Computed values

Formula, Symmetry, System, Theory, Remark, Result
TaW, Cmmm, "(010) surface, 13.9 Å film", WC, doubtful: it includes the strain energy of another functional's geometry, surface energy 3.0 J/m²
Ge2N2O, -, "(110) surface slab, approx. thickness 9 Å, As instead of the outermost N", GGA-PBE, -, ionization energy 5.3 eV
TiMo, Cmmm, "neutral Mo vacancy, 32-atom cell", GGA-PBEsol, -, density of states within about 0.4 eV of the Fermi level 1.179 states/eV per atom
Hf2ZrTi2N5, Imm2, -, SevenNet-l3i5 (machine-learned potential), -, bulk modulus 259 GPa
CoNiSi2, Pmm2, "(110)-oriented surface, 4.3 Å thick", GGA-PBEsol, -, work function 5.0 eV
PtNi4, C2/m, "(100)-oriented surface, 3.6 Å thick", GGA-PBEsol, -, magnetic moment 0.6 μB per atom
Be4SeS3, P-43m, -, GGA-PBE, -, static dielectric constant 7
bct tin, I4/mmm, "neutral C at an interstitial site (C_{i}), 32-atom cell, chemical potentials of the pure elements", PBE+D3, -, formation energy 2.4 eV
BiSbI6, R3, "nanosheet, 3 layers thick", PBE+D3, -, ionization energy 6.1 eV
VOTe, Cmmm, "(100) surface, 9.6 Å film", SevenNet-0 (machine-learned potential), -, surface energy 0.2 J/m²
AlB2-type yttrium diboride, -, -, r²SCAN, -, density of states within about 0.4 eV of the Fermi level 0.292 states/eV per atom
AuAlS3, Cc, "(010)-oriented surface, 11.3 Å thick", PET-OMat-S (machine-learned potential), -, surface energy 0.3 J/m²
Au4CoCuSn2, I4mm, -, MS2, -, density of states within about 0.4 eV of the Fermi level 0.508 states/eV per atom; spin polarisation near the Fermi level -43.97 %; largest spin moment on one atom 1.840 μB
half-Heusler ScAuSn, F-43m, "Sb on the Sn site (SbSn), 1-in-8 replacement", GGA-PBEsol, -, substitution energy 0.4 eV
CoNi2Si6, Immm, "Zn on the Si site (ZnSi) (next to 2 Co and 2 Ni), 1-in-24 replacement", r2SCAN+SOC, -, density of states within about 0.4 eV of the Fermi level 0.169 states/eV per atom
β-titanium tribromide, P63/mcm, "Sn on the Ti site (SnTi), 1-in-6 replacement", GGA-PBE, -, density of states within about 0.4 eV of the Fermi level 0.404 states/eV per atom; net spin moment of the cell 0.000 μB; largest spin moment on one atom 0.000 μB
B2PN, Pmc21, -, GGA-PBEsol, -, volume 9 Å³ per atom
zirconium titanate (ZrTiO4), I-4m2, "(100)-oriented surface, 3.9 Å thick", GGA-PBEsol, -, electron affinity 3.6 eV
ThFe4Al8, C2/m, "neutral Fe-on-Al antisite (14-fold site), 26-atom cell, from the pure elements", MACE-MPA-0 (machine-learned potential), -, formation energy 0.9 eV
alpha-cadmium sulfate, -, "(100)-oriented surface, 6.5 Å thick", PET-OMAD-S (machine-learned potential), -, surface energy 0.4 J/m²
orthorhombic tungsten diphosphide, -, -, LDA, -, density of states within about 0.2 eV of the Fermi level 0.178 states/eV per atom
Y2ScAlN4, R-3m, "C substituting for N (next to 3 Al and 3 Y), 1 in 16", r²SCAN, doubtful: it includes the strain energy of another functional's geometry, substitution energy 3.6 eV
Ti5CN4, C2/m, "neutral vacant Ti site (VTi) (next to 1 C and 5 N), 30 atoms/cell", GGA-PBEsol, -, density of states within about 0.4 eV of the Fermi level 0.294 states/eV per atom
Li3Al2GaO6, C2/m, -, GGA-PBEsol, -, hole mass (harmonic mean over directions) 1.320 m_e; shear modulus (Hill average) 97.55 GPa; Young's modulus (Hill average) 238.6 GPa; highest zone-centre vibration of the computed cell 659.6 cm⁻¹; energy of mixing from LiAlO2 and LiGaO2 in the R-3m structure 7.549 meV/atom; Poisson's ratio (Hill average) 0.223